Simulation summary

Compound & Space group & System & Method & Remark & Result \\
\hline
GaN with SiO2 films on its polar faces & - & Ga atom (bonded to 2 N at 1.95 to 1.98 Å and 1 Si at 2.44 Å; 2.3 Å from the defect's centre; 0.3 Å into the GaN from the interface at the Ga face (0001) of GaN) at an N vacancy (charge +1; 1.3 Å into the GaN from the interface at the Ga face (0001) of GaN) in a stack & PBEsol ΔSCF on HSE06 geometries & atoms' shifts narrowly missed their lab check; one small model of the interface; atoms move off their sites & Ga 2p chemical shift relative to the same atom in the absence of the defect 0.90 eV; initial-state contribution to the Ga 2p core-level shift relative to the same atom without the defect 1.20 eV; core-hole screening contribution to the Ga 2p shift with respect to the same atom in the absence of the defect -0.30 eV \\
amorphous In-Ga-Zn oxide (In:Ga:Zn = 1:3:2) & - & Ga atom (neighbours O at 1.82, 1.84, 1.87 and 1.89 Å; nearest metal Zn at 2.81 Å; 2.32 Å from the defect) at interstitial H (charge +1; as a hydroxyl; nearest metals Ga at 2.3 Å, Zn at 2.4 Å, Zn at 2.4 Å, Ga at 2.7 Å and Zn at 2.7 Å) & r²SCAN ΔSCF & not checked against measurements; a learned potential made the glass; without the cell's charged background, about 0.2 eV higher per unit of positive charge & Ga 2p binding energy relative to the average for gallium in the defect-free film -0.03 eV \\
amorphous multicomponent oxide with In, Ga and Zn cations in a mole ratio of 2:3:1 & - & Ga atom (neighbours O at 1.87, 1.92, 2.02 and 2.12 Å; H at 1.63 Å; nearest metal In at 3.02 Å; 1.63 Å from the defect) at an O vacancy holding one H (charge +1; as H on metal; the missing O was bonded to 1 In and 2 Ga; nearest metals Ga at 1.6 Å, In at 2.5 Å, Ga at 2.8 Å, Ga at 2.8 Å and In at 3.2 Å) & LAK ΔSCF on r²SCAN geometries & not checked against measurements; a learned potential made the glass; includes a lasting rearrangement of the glass; without the cell's charged background, about 0.2 eV higher per unit of positive charge & Ga 2p binding energy relative to the average for gallium in the defect-free film 0.15 eV \\
a-GaZnO (Ga:Zn = 1:2) & - & Ga atom (with a share of the trapped electrons; neighbours O at 1.89, 2.01 and 2.04 Å; nearest metal Zn at 2.61 Å; 1.65 Å from the defect) at an O vacancy holding one H (charge -1; as H on metal; the missing O was bonded to 1 Ga and 3 Zn; nearest metals Ga at 1.7 Å, Zn at 1.9 Å, Zn at 2.1 Å, Zn at 2.3 Å and Ga at 3.5 Å) & r²SCAN ΔSCF & not checked against measurements; a learned potential made the glass; metals trap two of the electrons, and in HSE06 such forms are almost never as stable as charge +1; without the cell's charged background, about 0.2 eV higher per unit of positive charge & Ga 2p binding energy relative to the average for gallium in the defect-free film -0.44 eV \\
HfO2/GaN(0001) & - & Ga atom (bonded to 4 N at 1.94 to 1.98 Å; 2.0 Å from the defect's centre; 1.6 Å into the GaN from the interface at the N face (000-1) of GaN) at an N dangling bond (backed by three Ga) (charge 0; spin moment 1 μB; 1.2 Å into the GaN from the interface at the N face (000-1) of GaN) in a stack & HSE06 ΔSCF & atoms' shifts narrowly missed their lab check; one small model of the interface; the mean of any spin-split line & Ga 2p chemical shift relative to the same atom in the absence of the defect -0.09 eV \\
diamond cubic silicon & Fd-3m & Ga-Ni pair (Ga_Si–Ni_i), charge -1, atom: Ga with 4 Si at 2.39 Å and 1 Ni at 3.06 Å, part of the defect & PBEsol ΔSCF on r²SCAN geometries & such values missed their lab check, which had only other elements; one k-point can split like atoms by about 0.3 eV & Ga 2p binding energy minus that of gallium substituting for silicon in charge state -1 0.06 eV \\
a-GaZnO (Ga:Zn = 2:1) & - & Ga atom (with a share of the trapped electrons; neighbours O at 1.87, 1.92 and 1.93 Å; nearest metal Ga at 2.52 Å; 1.55 Å from the defect) at an O vacancy (charge 0; the missing O was bonded to 2 Ga and 1 Zn; nearest metals Ga at 1.5 Å, Ga at 1.6 Å, Zn at 2.4 Å, Zn at 3.1 Å and Ga at 3.2 Å) & LAK ΔSCF on r²SCAN geometries & not checked against measurements; a learned potential made the glass & Ga 2p binding energy relative to the average for gallium in the defect-free film -0.52 eV \\
amorphous multicomponent oxide with In, Ga and Zn cations in a mole ratio of 1:2:1 & - & Ga atom (neighbours O at 1.93, 1.94, 1.95 and 2.14 Å; H at 1.59 Å; nearest metal Zn at 2.88 Å; 1.59 Å from the defect) at an O vacancy holding one H (charge -1; as H on metal; the missing O was bonded to 1 In, 1 Ga and 1 Zn; nearest metals In at 1.6 Å, Zn at 1.9 Å, Ga at 2.1 Å, Ga at 3.1 Å and Ga at 3.3 Å) & r²SCAN ΔSCF & not checked against measurements; a learned potential made the glass; it may ionize in a larger cell; metals trap two of the electrons, and in HSE06 such forms are almost never as stable as charge +1; includes a lasting rearrangement of the glass; without the cell's charged background, about 0.2 eV higher per unit of positive charge & Ga 2p binding energy relative to the average for gallium in the defect-free film 0.05 eV \\